Calculated properties

| formula | space group | system | theory | remark | defect formation energy [eV] |
|---|---|---|---|---|---|
| CaFe2Ni3 | P6/mmm, no. 191 | neutral calcium interstitial (Ca_i), relative to the pure elements, supercell of 36 atoms | BEEF-vdW | doubtful: it includes the strain energy of another functional's geometry | 1.58 |
| AgMo7 | C2/m, no. 12 | neutral antisite molybdenum on the silver sublattice (Mo_Ag), 32-atom simulation cell, Ag-rich chemical potentials | PET-MAD-S 1.6 (machine-learned potential) | - | -2.17 |
| ordered Ga0.6Al0.4P0.4As0.6 | Cm, no. 8 | neutral vacancy on the arsenic sublattice (V_As) (next to 3 Al and 1 Ga), relative to the pure elements, supercell of 30 atoms | SevenNet-0 (machine-learned potential) | - | 3.17 |
| Br3CuRb2 | Pnma, no. 62 | neutral copper interstitial (Cu_i), relative to the pure elements, supercell of 48 atoms | LDA | doubtful: it includes the strain energy of another functional's geometry | 3.30 |